Simulation summary

At the rev-vdW-DF2 level, the loss of one I atom from adsorbed PtI2 to the Pt(111) surface, leaving PtI* and I* (remark: this method puts whole depositions too far uphill) shows a reaction energy at infinite separation of the adsorbed species of 0.00 eV. At the r2SCAN+rVV10 level, a surface O atom (bonded to H and 2 Al, and to W of the adsorbate; donating an H bond to O; 1.3 Å below the adsorbate-free surface's top heavy atom) beside intact adsorbed W(NtBu)2(NMe2)2 on amorphous Al2O3 with 7.2 OH per nm² (coverage 0.45 per nm²) (remark: one small patch, and a learned potential made the glass; the surface is metastable, as it has a lower form; at best metastable, as a reacted form is lower) shows an O–H bond length of 1.01 Å, a shortest O–Al bond length of 1.91 Å, a d_max(O–Al) of 1.95 Å, an O(surface)-W(adsorbate) bond distance of 2.39 Å and a length of the hydrogen bond donated to oxygen, measured between H and the acceptor of 1.64 Å. At the r2SCAN level, Pd substituting for Al at the (211) twin boundary in θ-CuAl2 (substituting for Al 0.9 Å from the boundary plane, one solute atom per 0.74 nm²) (remark: not checked against measurements) shows an impurity segregation energy with respect to a substitutional lattice site in bulk CuAl2 (negative if bound) of -0.48 eV. According to r2SCAN, ordered Ge-for-Ru substitution (1 per 16 Ru sites) in Ru in No. 194 (charge-neutral Ru15Ge cell with P-6m2 symmetry, under [0001] uniaxial tensile stress, remaining stresses zero) (remark: run without spin, though a magnetic state lies lower at the highest stress) has a dilatation at 11.2% applied strain in tension of 6.3 %, a dilatation at 12.5% applied strain in tension of 7.1 % and a dilatation at 15% applied strain in tension of 8.4 %. At the ωB97X-D3(BJ) level, an intermediate of the gas-phase ligand exchange WOF4 + In(CH3)3 → WO(CH3)F3 + In(CH3)2F (singlet, with both the old and the new bonds) shows a ΔS(298 K, 1 bar) relative to separated reactants of -183.1 J/(mol K) and a Hirshfeld charge of the first reactant fragment of -0.07 e. According to r2SCAN, a Ga atom (bonded to 4 O; 3.65 Å from the defect) at interstitial H (charge -1; as H on metal; nearest metals Zn at 1.8 Å, In at 1.8 Å, Zn at 3.2 Å, Ga at 3.4 Å and Ga at 3.7 Å) in amorphous In-Ga-Zn oxide (In:Ga:Zn = 4:1:1) (remark: such values missed their lab check; a learned potential made the glass; usually not the lowest form at this charge; includes a lasting rearrangement of the glass) has a C_Q(⁷¹Ga) of 16.1 MHz and a quadrupolar asymmetry parameter η_Q of 0.87. At the r2SCAN+rVV10 level, the band of the symmetric C-H stretch of CH2 bonded to C and Si (one mode per cell) at the reacting site after the step O-H* + O-Si(nPr)Cl2* → (O)2Si(nPr)Cl* + HCl (earlier: Si(nPr)Cl3 binds at O-H and loses Cl as HCl) on amorphous SiO2 surface model (OH coverage = 4.1 nm⁻²) (1.5 nm² supercell) (remark: not checked against measurements; one small patch, and a learned potential made the glass; the product may have lower forms) shows an integrated IR absorption intensity per cell, polarised along the surface normal of 0.4 km/mol. At the r2SCAN level, an O atom (bonded to 1 In and 2 Ga; 2.97 Å from the defect) at an O vacancy holding two H (charge 0; as two H on metals; the missing O was bonded to 3 Ga; nearest metals Ga at 1.9 Å, Ga at 2.3 Å, Ga at 2.7 Å, Ga at 3.0 Å and Ga at 3.3 Å) in amorphous indium-gallium oxide (1:2 In:Ga) (remark: not checked against measurements; a learned potential made the glass; includes a lasting rearrangement of the glass; with the core hole its sign may differ) shows an initial-state O 1s core-level binding energy shift relative to the O average in the defect-free film of -0.13 eV and an initial-state O 1s core-level shift (CLS) from the same atom's binding energy in the pristine structure of -0.50 eV. At the PBEsol on r2SCAN+rVV10 geometries level, the Ta_Hf–N_O pair at the (100) 180° domain wall in Pca2₁ HfO2 (tetragonal distortion reversed and polar layers not offset, charge 0, defect at fractional (0, 0, 0) and (0.25, -0.25, 0.25) of the non-polar parent cell, 3-coordinate O site, one defect per 51 Å² of wall, wall migrating with O moving across the cation plane) (remark: not checked against measurements; the wall slides freely from some places) shows an overall DW propagation barrier across the defect site (easier direction) of 0.287 eV and a highest overall energy barrier for domain-wall motion past the defect in the harder direction of 0.331 eV. According to r2SCAN+rVV10, a ferroelectric Pca2_1 Hf0.5Zr0.5O2(001) film sandwiched between W(110) electrodes under short-circuit conditions (8 cation planes thick, ordered alloy, bcc W strained to fit the film, abrupt single-domain model, polarization counted from cubic fluorite, with Mg in place of all the outermost cations and 1 O removed for each outermost cation at its top interface, polarized toward the top interface) (remark: not checked against measurements; the film became distorted at an interface) has an out-of-plane polarisation at the film centre normalised to the bulk value of 112 %. According to PBEsol ΔSCF on r2SCAN+rVV10 geometries, an O atom (in C6O5W; bonded to C, and to Al of the surface; O-C 1.28 Å, O-surface Al 1.90 Å) of reacted W(CO)6 (split into C6O5W (on Al and N) and O (on Al)) on clean (10-10) surface of AlN (1.08 nm⁻² coverage) (remark: its lab check passed, but had no case like this; other products may be lower) has an O 1s BE (vs. E_vac of the adsorbate-free surface, one-point calibration to experiment) of 536.97 eV. According to r2SCAN, wurtzite GaN with Ca on 8.33% of the cation sites and Si on 8.33% of the cation sites ((0001) film at 0% biaxial strain, one quasi-random Ga40Ca4Si4N48 cell, single domain) (remark: the same calculation in r2SCAN+rVV10 missed its lab check) has an effective piezoelectric coefficient d33,f of a clamped film along the film normal of 2.16 pm/V.